Computed values

(11-20)-oriented Cs2SiH6 surface (P-3m1, no. 164), t_film = 11.5 Å by r2SCAN => ionization energy 3.83 eV
Cu5Hg2Al (Fmmm) by r2SCAN => volume 14.1 Å³ per atom
(0 1 0)-oriented Ga3NAsSb surface (Imm2, no. 44), t_film = 3.9 Å by PBEsol (remark: doubtful: the k-points may have missed a band edge, or a crossing of bands) => electronic density of states near the Fermi level (within about 0.2 eV) 0.056 states/eV per atom
Y4CuSn8 (Pmm2, no. 25) by r2SCAN => cell length a 4.327 Å, b 4.398 Å, length of lattice vector c 17.29 Å
(1 1 0)-oriented NiAlS2 surface (I-42d, no. 122), t_film = 7.3 Å by HSE06 => net magnetic moment μ 0.25 μ_B/atom
LaCN2Cl (P21/m) by PET-MAD-S 1.6 (machine-learned potential) => G_VRH 35.83 GPa, isotropic Young's modulus in the Voigt–Reuss–Hill (VRH) scheme 92.91 GPa, VRH Poisson's ratio 0.296, longitudinal wave velocity of the polycrystalline aggregate 5.289 km s⁻¹, shear sound speed (polycrystalline) 2.845 km s⁻¹, θD from the mean sound velocity 374.6 K
TiNb3MoNi (I4/mmm, no. 139) by SOGGA => electronic density of states near the Fermi level (within about 0.4 eV) 0.964 states/eV per atom
BaPt2P3 (P2_1/c, no. 14), palladium on the platinum site (site 1 of 3), 1 of 8 replaced by r2SCAN => calculated width of the largest electronic gap close to EF 0.205 eV, calculated electronic gap between occupied and empty levels 0.205 eV
V11Fe (C2/m, no. 12), neutral vacancy on the vanadium sublattice (site 2 of 5), supercell of 24 atoms by HSE06 => electronic density of states near the Fermi level (within about 0.4 eV) 0.939 states/eV per atom
Ru2Al3 (I4/mmm, no. 139), gold on the ruthenium site, 1 of 18 replaced by GAM => electronic density of states near the Fermi level (within about 0.4 eV) 0.296 states/eV per atom
americium phosphide (AmP) (Fm-3m, no. 225), (1 1 0) face, t_film = 6.0 Å by PBEsol => E_vac − EF 3.34 eV
IrCo (P-3m1, no. 164) by r2SCAN => net magnetic moment μ 1.00 μ_B/atom
BaSiP2O8 (C2/m, no. 12), germanium on the silicon site, 1 of 4 replaced by r2SCAN => cell length a 7.925 Å, b 5.003 Å, length of lattice vector c 7.679 Å, avg. dopant–NN distance (6 neighbors) 1.860 Å, change in cell volume per atom 1.113 %
RbMgCrBr6 (P312), (11-20) surface, 13.3 Å film by r2SCAN => maximum local spin moment 2.970 μ_B
(1 1 0)-oriented YbHg surface (Pm-3m, no. 221), t_film = 15.6 Å by optB86b-vdW (remark: doubtful: it includes the strain energy of another functional's geometry) => γ_surf 0.93 J m-2
Li6UO6 (R-3m), (10-11) surface, 15.5 Å film by HSEsol => calculated Eg (direct) 4.126 eV